First-principles data

Within HSE06, LiCe2AlV4O16 [#12] is found to have a density of 3.92 g cm⁻³ and a formation energy with respect to competing phases of 65 meV/atom. Within r2SCAN, GaAlO3 [R3c] is found to have a density of 5.32 g cm⁻³, a formation energy with respect to competing phases of 15 meV/atom and a cohesive energy of the solid of 5.67 eV per atom. Th2ZrO6 [#71] was studied in r2SCAN, where its density equals 8.96 g cm⁻³, its formation energy with respect to competing phases equals 91 meV/atom and its cohesive energy of the solid equals 7.80 eV per atom. Ga3Mo2S7 [#174] was studied in vdW-DF3-opt2, where its density equals 4.21 g cm⁻³ and its formation energy with respect to competing phases equals 13 meV/atom. ThRu4Si6 [I-42m] was studied in r²SCAN+rVV10, where its density equals 7.46 g cm⁻³, its formation energy with respect to competing phases equals 135 meV/atom and its cohesive energy of the solid equals 6.27 eV per atom. Tl3In(SO4)4F4 [P-1] was studied in r²SCAN+rVV10, where its density equals 5.19 g cm⁻³, its formation energy with respect to competing phases equals 2 meV/atom and its cohesive energy of the solid equals 4.08 eV per atom. Zr9Ga2C6 [#162] was studied in r2SCAN, where its density equals 6.27 g cm⁻³, its formation energy with respect to competing phases equals 73 meV/atom, its cohesive energy of the solid equals 6.88 eV per atom and its D(E_F) equals 0.32 per eV per atom. MgMnW3N5 [#160] was studied in r2SCAN, where its density equals 11.66 g cm⁻³, its formation energy with respect to competing phases equals 69 meV/atom, its cohesive energy of the solid equals 5.99 eV per atom and its D(E_F) equals 0.14 per eV per atom. Mg3Co [P63cm] was studied in r2SCAN, where its density equals 2.86 g cm⁻³, its formation energy with respect to competing phases equals 176 meV/atom, its cohesive energy of the solid equals 2.29 eV per atom and its D(E_F) equals 0.48 per eV per atom. Ba7Ta6O21 [#166] was studied in r²SCAN+rVV10, where its density equals 8.31 g cm⁻³, its formation energy with respect to competing phases equals 7 meV/atom, its cohesive energy of the solid equals 7.03 eV per atom and its D(E_F) equals 0.11 per eV per atom. Within r2SCAN, SrDy3Si4 [#11] is found to have a density of 6.26 g cm⁻³, a formation energy with respect to competing phases of 37 meV/atom and a D(E_F) of 0.49 per eV per atom. LiMo3B8 [#12] was studied in r2SCAN, where its density equals 6.21 g cm⁻³, its formation energy with respect to competing phases equals 24 meV/atom, its cohesive energy of the solid equals 6.06 eV per atom and its D(E_F) equals 0.34 per eV per atom. Within r²SCAN+rVV10, HfInB [#164] is found to have a density of 10.42 g cm⁻³, a formation energy with respect to competing phases of 90 meV/atom, a cohesive energy of the solid of 5.81 eV per atom and a D(E_F) of 0.46 per eV per atom. Within r2SCAN, Nb2Cr3Si [#194] is found to have a density of 7.48 g cm⁻³, a formation energy with respect to competing phases of 94 meV/atom, a cohesive energy of the solid of 4.90 eV per atom and a D(E_F) of 0.38 per eV per atom. Within r2SCAN, Mn2BiTe [#51] is found to have a density of 7.59 g cm⁻³, a cohesive energy of the solid of 2.97 eV per atom and a D(E_F) of 0.286 per eV per atom. Within r²SCAN+rVV10, Zn2SnSiN4 [#31] is found to have a density of 5.94 g cm⁻³, a formation energy with respect to competing phases of 20 meV/atom and a cohesive energy of the solid of 4.40 eV per atom. Within r²SCAN+rVV10, PbIn4Te3 [#140] is found to have a density of 7.09 g cm⁻³, a formation energy with respect to competing phases of 70 meV/atom, a cohesive energy of the solid of 2.90 eV per atom and a D(E_F) of 0.06 per eV per atom. Within r2SCAN, BaCu2SiS4 [#121] is found to have a density of 4.20 g cm⁻³, a formation energy with respect to competing phases of 59 meV/atom and a cohesive energy of the solid of 4.33 eV per atom. YFe2O5 [#14] was studied in r²SCAN+U, where its density equals 5.18 g cm⁻³ and its formation energy with respect to competing phases equals 30 meV/atom. Ca3Ga3Ge2SbO14 [#150] was studied in PBEsol, where its density equals 4.69 g cm⁻³ and its formation energy with respect to competing phases equals 13 meV/atom. Within r2SCAN, Sc2NF [P63/mmc] is found to have a density of 4.09 g cm⁻³, a formation energy with respect to competing phases of 244 meV/atom, a cohesive energy of the solid of 5.71 eV per atom and a D(E_F) of 0.20 per eV per atom. Li4CdGe2Te3S4 [C2] was studied in r²SCAN+rVV10, where its density equals 3.88 g cm⁻³, its formation energy with respect to competing phases equals 32 meV/atom and its cohesive energy of the solid equals 3.37 eV per atom. Cu23ZnAs7PoS32 [#8] was studied in HSE06, where its density equals 4.53 g cm⁻³ and its formation energy with respect to competing phases equals 20 meV/atom. Within r2SCAN, Rb32AcTi7O31F [P1] is found to have a density of 4.01 g cm⁻³, a formation energy with respect to competing phases of 17 meV/atom and a cohesive energy of the solid of 4.27 eV per atom. Co8Ge3As5 [#6] was studied in r2SCAN, where its density equals 8.52 g cm⁻³, its formation energy with respect to competing phases equals -2 meV/atom, its cohesive energy of the solid equals 4.17 eV per atom and its D(E_F) equals 0.22 per eV per atom. Within r2SCAN, Ta4Ni48Ge12C [P4mm] (no spin) is found to have a density of 10.05 g cm⁻³, a cohesive energy of the solid of 4.99 eV per atom and a D(E_F) of 0.57 per eV per atom. Within r²SCAN+U, V2Sb2O7 [#14] is found to have a density of 4.30 g cm⁻³ and a formation energy with respect to competing phases of 184 meV/atom. Y5Ir2O12 [#12] was studied in r2SCAN, where its density equals 6.74 g cm⁻³, its formation energy with respect to competing phases equals 9 meV/atom and its cohesive energy of the solid equals 6.50 eV per atom. beta′-As2Te3 [P21/m] was studied in r²SCAN+D4, where its density equals 6.11 g cm⁻³ and its formation energy with respect to competing phases equals 17 meV/atom. Experimentally, As2Te3 (C2/m) has a density of 6 g/cm³ (300 K). Within r²SCAN+rVV10, BiVO2F6 [#38] is found to have a density of 5.25 g cm⁻³, a formation energy with respect to competing phases of 241 meV/atom and a cohesive energy of the solid of 4.09 eV per atom. CdZnSi2P4 [#7] was studied in r2SCAN, where its density equals 3.69 g cm⁻³, its formation energy with respect to competing phases equals 14 meV/atom and its cohesive energy of the solid equals 3.51 eV per atom. Within r²SCAN+rVV10, CrB6O12 [#148] is found to have a density of 2.38 g cm⁻³, a formation energy with respect to competing phases of 191 meV/atom and a cohesive energy of the solid of 6.19 eV per atom.